Calculated properties

compound; case; theory; remark; result
ZnS/ZnS0.6875Se0.3125 on ZnS0.6875Se0.3125(001); -; HSE06 with spin–orbit coupling; -; "electron barrier from the first layer into the second -0.056 eV; hole barrier from the first layer into the second -0.273 eV; computed first layer's gap 3.256 eV; computed second layer's gap 2.927 eV"
CoAsS(010)/WO3(001) interface; -; r2SCAN+rVV10; -; "work of separation 0.77 J/m²; shortest distance across 1.92 Å; interface dipole -0.66 eV"
zinc-blende BN(110)/Rh(110) interface; -; r2SCAN+rVV10; this method missed its lab check; "static permittivity of the film's bulk crystal along the normal 6.94; electronic permittivity of the film's bulk crystal along the normal 4.47"
interface between Ta5Si3 and Si(111), with segregated Zr; -; DFT-r2SCAN; -; interface energy 0.96 J/m²
film of cubic ZrO2(110) on MgGeN2(010); -; r2SCAN+rVV10 with HSE06 band edges; -; "valence offset (film less substrate) -1.63 eV; conduction offset (film less substrate) -0.80 eV"
interface between ZrZn and α-Ga2O3(0001); -; r2SCAN with HSE06 band edges; this method failed its lab check; "electron barrier 0.10 eV; hole barrier 4.52 eV"
Aea2 Si2CN4(100) on Pm-3m FeCo(110); -; r2SCAN+rVV10; "an idealized interface; this method failed its lab check"; "inverse interface capacitance with relaxed ions -2.2 m²/F; added equivalent oxide thickness with relaxed ions -0.8 Å"
ZrGa on GaAs(001); -; r2SCAN with HSE06 band edges; this method failed its lab check; "electron barrier 0.61 eV; hole barrier 0.61 eV"
RbPrSe2(0001)/TiS2(0001) interface; -; r2SCAN+rVV10; -; "work of separation 0.39 J/m²; shortest distance across 3.26 Å; interface dipole -3.57 eV"
Cu as an interstitial at the interface of Si on Si0.75Ge0.25(001); 1.66×10¹⁴ per cm²; DFT-HSE06; the alloy is an ordered stand-in; "segregation energy (from the interior of Si0.75Ge0.25) -0.08 eV; segregation energy (from the interior of Si) -0.02 eV; partition energy (inside Si less inside Si0.75Ge0.25) -0.06 eV"
PtTe–single-layer MoS2 interface; -; r2SCAN+rVV10; -; "unrelaxed work of separation 0.340 J/m²; spacing 3.354 Å; work function of the contact 4.783 eV; change of vacuum level on adding the sheet 0.196 eV"
P63/mmc C(0001) on P4/nmm Ba2OTe(001); -; r2SCAN+rVV10; -; "shortest distance across 3.57 Å; interface dipole 0.07 eV"
Cr3C2(001)/ScAlO3(001); -; r2SCAN+rVV10 with HSE06 band edges; this method failed a lab check: a barrier's change between two metals on one substrate; "electron barrier 2.43 eV; hole barrier 4.10 eV"
interface of InAs1−xPx (x = 0.625) with In0.6875Ga0.3125As0.3125P0.6875, coherently strained to (001)-oriented InP; -; HSE06 with spin–orbit coupling; -; "electron barrier from the first layer into the second 0.102 eV; hole barrier from the first layer into the second 0.029 eV; computed first layer's gap 0.956 eV; computed second layer's gap 1.086 eV"
V(110)/SiO2(110) [I-42d]; -; r2SCAN+rVV10 with HSE06 band edges; this method failed a lab check: a barrier's change between two metals on one substrate; "electron barrier 2.78 eV; hole barrier 5.05 eV"
crystalline AgIr/a-HfO2 interface, with 2 O/nm² at the interface; -; DFT-r2SCAN; a learned potential made the glass; "work function of the parted electrode 5.380 eV; unrelaxed work of separation 2.098 J/m²"
interface between HfRh and AlGaSb2(001); -; r2SCAN with HSE06 band edges; this method failed its lab check; "electron barrier 0.36 eV; hole barrier 0.48 eV"
C2/c BiVO4(010) on I-42m Zr3GeO8(001); -; r2SCAN+rVV10; -; "work of separation 2.06 J/m²; shortest distance across 2.22 Å; interface dipole 0.10 eV"
interface between PtSi and Si(110), with segregated La; -; r2SCAN with HSE06 band edges; this method failed its lab check; "electron barrier 0.49 eV; hole barrier 0.63 eV"
interface between YIn3 and Ge(110); -; r2SCAN with HSE06 band edges; this method failed its lab check; "electron barrier 0.51 eV; hole barrier 0.14 eV"
interface of In0.5625Al0.4375As0.125P0.875 with InxAl1−xP (x = 0.375), coherently strained to (001)-oriented GaAs0.8125P0.1875; -; HSE06 with spin–orbit coupling; -; "electron barrier from the first layer into the second -0.122 eV; hole barrier from the first layer into the second 0.255 eV; computed first layer's gap 2.059 eV; computed second layer's gap 2.192 eV"
NiSi2(111)/InGaO3(0001); -; r2SCAN+rVV10 with HSE06 band edges; this method failed a lab check: a barrier's change between two metals on one substrate; "electron barrier -0.31 eV; hole barrier 3.61 eV"
Bi(01-12)/monoclinic BiVO4(11-1) interface; -; r2SCAN+rVV10; -; "shortest distance across 2.85 Å; interface dipole -0.12 eV"
film of CuBr(110) on BeTe(110); -; r2SCAN+rVV10 with HSE06 band edges; not checked against measurements; "valence offset (film less substrate) -0.64 eV; conduction offset (film less substrate) -0.84 eV"
Te_As substitutional defect at the interface between NiAl(001) and GaAs(001); 1.56×10¹⁴ per cm²; DFT-HSE06; "a coarse k-mesh; a lone dopant may differ; an idealized interface; the same calculation in r2SCAN failed its lab check on Si and Ge"; shift of the electron barrier (doped less clean) -0.26 eV
a-Zr0.9Dy0.1O1.95/GaN stack; -; DFT-r2SCAN; a learned potential made the glass; "insulator density 5.564 g/cm³; insulator's optical permittivity 4.423"
interface between ZrGa and Ge(110); -; DFT-r2SCAN; -; interface energy 0.04 J/m²
W(110) on MgSiN2(010) (β-NaFeO2 structure); -; r2SCAN+rVV10; this method failed its lab check; "work of separation 2.46 J/m²; work of adhesion (at most twice the metal's surface energy) 2.46 J/m²; contact angle 112 degrees"
YOF(0001)/cubic GeTe(111) interface; -; r2SCAN+rVV10; -; "work of separation 0.21 J/m²; shortest distance across 2.80 Å; interface dipole -0.09 eV"
interface between NbGa3 and Si(110); -; DFT-r2SCAN; -; interface energy 1.10 J/m²
KTa0.5Nb0.5O3/K0.5Na0.5NbO3 on SrTiO3(001); -; a dielectric-dependent hybrid with spin–orbit coupling; -; "hole barrier from the first layer into the second -0.117 eV; computed first layer's gap 3.378 eV; computed second layer's gap 3.110 eV"
film of GaAs(111)B on cubic CdS(111)A, coincidence cell 3; -; DFT-HSE06; not checked against measurements; "valence offset (film less substrate) 1.72 eV; conduction offset (film less substrate) 0.95 eV"